rev-vdW-DF2 run on SiH2Cl adsorbed on Si-terminated Mo3Si(110) precovered with 17.7 F per nm², 1.35 nm² cell (remark: the surface itself rearranges) finished: shortest Si(adsorbate)–Si(surface) bond length = 2.40 Å, Si–H bond distance in the adsorbate = 1.49 Å, Si–Cl bond distance in the adsorbate = 2.06 Å
rev-vdW-DF2 run on SiHCl₂ adsorbed on Si-terminated IrSi(011) (axes b < a < c) carrying 7.6 preadsorbed Si per nm², lateral cell area: 1.57 nm² (remark: a pose with a barely broken bond is lower; an adsorbed state may be short-lived) finished: shortest Si(adsorbate)–Si(surface) bond length = 2.35 Å, Cl–Si bond distance in the adsorbate = 2.08 Å, Si–H bond distance in the adsorbate = 1.49 Å
rev-vdW-DF2 run on SiBrCl2 adsorbed on Si-terminated ZrSi2(021) (axes c < a < b) finished: shortest Si(adsorbate)–Si(surface) bond length = 2.31 Å, minimum adsorbate–surface Br–Zr distance = 3.13 Å, Cl–Si bond distance in the adsorbate = 2.07 Å, Si–Br bond distance in the adsorbate = 2.29 Å
rev-vdW-DF2 run on SiH3SiH2SiH2 adsorbed on Si-terminated TaSi2(10-12) precovered with 7.9 CH3O per nm², 1.53 nm² cell (remark: the surface itself rearranges; the layer rearranges into a lower form than its reference; the layer has a lower arrangement that the search missed; the search may have missed a lower arrangement of the layer; may include a further rebuilding of the surface) finished: shortest Si(adsorbate)–Si(surface) bond length = 2.40 Å, maximum Si–H bond distance in the adsorbate = 1.51 Å, largest Si-Si bond length inside the adsorbate = 2.37 Å
rev-vdW-DF2 run on SiCl3 adsorbed on Ni-terminated δ-Ni2Si(100) (axes b < a < c) precovered with 15.3 Si per nm², 1.05 nm² cell finished: shortest Si(adsorbate)–Si(surface) bond length = 2.37 Å, maximum Cl–Si bond distance in the adsorbate = 2.08 Å